Calculated properties

Formula & Symmetry & Case & Method & Remark & Result \\
\hline
ScAlN₂ & No. 129 & - & r²SCAN & - & energy of formation -1.71 eV/atom \\
B₂NP & No. 115 & biaxially strained by +1.5% in the (110) plane & HSE & - & computed smallest direct gap 2.214 eV \\
ZrTiTe₄ & No. 10 & biaxially strained by +1.2% in the (100) plane & r2SCAN+D3(BJ) & - & density of states within about 0.2 eV of the Fermi level 0.311 states/eV per atom; energy relative to the unstrained cell 2.507 meV/atom; mean in-plane stress, positive in tension 1.143 GPa \\
RbKPtF₆ & No. 149 & - & SevenNet-0 (machine-learned potential) & - & shear modulus (Hill average) 5.46 GPa; Young's modulus (Hill average) 14.69 GPa; elastic constant C11 30.43 GPa; elastic constant C12 21.34 GPa; elastic constant C13 10.16 GPa; elastic constant C33 14.98 GPa \\
PbSnTeSe & No. 11 & - & r²SCAN & - & highest zone-centre vibration of the computed cell 122.5 cm⁻¹ \\
PbCd₃Se₃S & No. 8 & - & r²SCAN & - & mean electron mass 0.69 m_e \\
CoNi₂Cu & No. 123 & fixed CoPt₂Cu cell & optPBE-vdW & - & density of states within about 0.2 eV of the Fermi level 1.144 states/eV per atom; mean Fermi velocity 2.634 10⁵ m/s; spin polarisation near the Fermi level -68.60 %; largest spin moment on one atom 1.883 μB \\
Ti₆AuPd & No. 200 & - & PET-OMAD-S (machine-learned potential) & without LO-TO splitting & top optical phonon 286 cm-1 \\
TaNiIr₂ & No. 119 & - & HSE12s & - & volume 13.9 Å³/atom \\
TiSn3O8 & C222 & - & HSE & - & highest zone-centre vibration of the computed cell 802.9 cm⁻¹; energy of mixing from TiO2 and SnO2 in the I41/amd structure 18.25 meV/atom \\
La₆As₂SbBi₃ & No. 12 & under 6 GPa & r²SCAN & - & computed band gap 0.00 eV \\
aluminium monoxycarbide (Al₂CO) & No. 166 & biaxially strained by +2% in the (11-20) plane & M06 & - & computed band gap 2.39 eV \\
MgZrIrGa & No. 216 & - & GGA-PBEsol & - & lowest optical phonon at the zone centre (negative if imaginary) 137.3 cm⁻¹; birefringence (extraordinary less ordinary index) 0.000 \\
W₃TiC₄ & No. 65 & - & GGA-PBEsol & - & density of states within about 0.2 eV of the Fermi level 0.423 states/eV per atom \\
Na2Cu2ZrTe4 & C2/m & - & HSE & - & computed band gap 0.00 eV \\
Cd₅S₄Se & No. 160 & under 8 GPa & B3LYP & - & lowest optical phonon at the zone centre (negative if imaginary) 21.35 cm⁻¹ \\
Fr₂CsRbPt₂H₄ & No. 38 & - & BEEF-vdW & - & highest zone-centre vibration of the computed cell 1861 cm⁻¹; energy of mixing from Fr3CsPt2H4 and CsRb3Pt2H4 in the Amm2 structure 4.506 meV/atom \\
AgBSe₂ & No. 122 & - & SevenNet-l3i5 (machine-learned potential) & doubtful: the cell is unstable against strain in DFT & bulk modulus 64 GPa \\
LiNi₂Au₉ & No. 164 & - & GGA-PBEsol & doubtful: the average over energy may be far from the value at the Fermi level itself, and can even change the other way & density of states within about 0.4 eV of the Fermi level 0.617 states/eV per atom \\
Mg₂AgAl & No. 194 & - & GGA-PBEsol & - & energy of formation -0.11 eV/atom \\
AgAl₂S₃I & No. 8 & - & r²SCAN & - & energy of formation -1.00 eV/atom \\
Ti₂MnRu & No. 225 & - & PBEsol+DMFT & - & largest lasting moment of a d shell in the paramagnet 0.616 μB; largest instantaneous moment of a d shell 2.043 μB; mass enhancement of the quasiparticles 1.461 \\
Na₂LiWO₃F₃ & No. 146 & - & GGA-PBEsol & - & volume 12.5 Å³/atom \\
Cu₂AlGaSe₄ & No. 82 & - & LDA & - & volume 21.0 Å³/atom \\